Simulation summary

According to HSE06 on r²SCAN geometries, an In atom (bonded to 6 O; 3.81 Å from the defect) at an O vacancy holding one H (charge +1; as H on metal; the missing O was bonded to 3 In and 1 Ga; nearest metals Ga at 1.7 Å, In at 2.2 Å, In at 2.5 Å, Ga at 3.3 Å and In at 3.4 Å) in amorphous In-Ga oxide (In:Ga = 3:1) (remark: such values missed their lab check, which had only other elements; a learned potential made the glass) has a quadrupole coupling C_Q of ¹¹⁵In of -172 MHz. At the r²SCAN with semicore states level, an In atom (bonded to 5 O at 2.09 to 2.19 Å) in a-InZnO (In:Zn = 2:1) (defect-free, quenched sample 1) (remark: such values missed their lab check, which had only other elements; a learned potential made the glass; the sign means little, as η is near 1) shows a quadrupole coupling C_Q of ¹¹⁵In of -263 MHz. At the HSE06 on r²SCAN geometries level, an In atom (bonded to 6 O; 3.19 Å from the defect) at an O vacancy (charge 0; the missing O was bonded to 1 In and 3 Zn; nearest metals In at 1.6 Å, Zn at 1.8 Å, Zn at 2.2 Å, Zn at 2.6 Å and In at 3.2 Å) in am-InGaZnO$_4$ (remark: such values missed their lab check, which had only other elements; a learned potential made the glass) shows a quadrupole coupling C_Q of ¹¹⁵In of -212 MHz. According to HSE06 on r²SCAN geometries, an In atom (bonded to 6 O; 3.99 Å from the defect) at an O vacancy (charge +2; the missing O was bonded to 1 In, 2 Ga and 1 Zn; nearest metals Zn at 2.0 Å, In at 2.1 Å, Ga at 2.2 Å, Ga at 2.3 Å and In at 3.7 Å) in a-InGaZnO (In:Ga:Zn = 3:1:2) (remark: such values missed their lab check, which had only other elements; a learned potential made the glass; includes a lasting rearrangement of the glass) has a quadrupole coupling C_Q of ¹¹⁵In of -160 MHz. At the LAK on r²SCAN geometries level, an In atom (bonded to 6 O; 3.89 Å from the defect) at interstitial H (charge -1; as H on metal; nearest metals In at 1.7 Å, In at 1.9 Å, In at 2.7 Å, In at 2.8 Å and In at 3.4 Å) in a-InZnO (In:Zn = 1:1) (remark: such values missed their lab check, which had only other elements; a learned potential made the glass; usually not the lowest form at this charge; the sign means little, as η is near 1) shows a quadrupole coupling C_Q of ¹¹⁵In of 256 MHz. At the r2SCAN meta-GGA level, an In atom (bonded to 6 O; 3.25 Å from the defect) at an O vacancy (charge +2; the missing O was bonded to 2 In and 1 Zn; nearest metals Zn at 2.2 Å, In at 2.3 Å, In at 2.7 Å, Zn at 3.2 Å and In at 3.3 Å) in a-InGaZnO (In:Ga:Zn = 5:1:3) (remark: such values missed their lab check, which had only other elements; a learned potential made the glass) shows a quadrupole coupling C_Q of ¹¹⁵In of 88 MHz and a field-gradient asymmetry η of 0.75. According to r2SCAN meta-GGA, an In atom (bonded to 6 O; 3.89 Å from the defect) at an O vacancy (charge +2; the missing O was bonded to 3 In; nearest metals In at 2.1 Å, In at 2.2 Å, In at 2.3 Å, In at 3.2 Å and In at 3.3 Å) in amorphous In-Ga-Zn oxide (In:Ga:Zn = 3:1:1) (remark: such values missed their lab check, which had only other elements; a learned potential made the glass; the sign means little, as η is near 1) has a quadrupole coupling C_Q of ¹¹⁵In of -180 MHz and a field-gradient asymmetry η of 0.97. At the r²SCAN with semicore states level, an In atom (bonded to 5 O at 2.03 to 2.35 Å) in a-InGaZnO (In:Ga:Zn = 1:4:1) (defect-free, quenched sample 2) (remark: such values missed their lab check, which had only other elements; a learned potential made the glass) shows a quadrupole coupling C_Q of ¹¹⁵In of -320 MHz.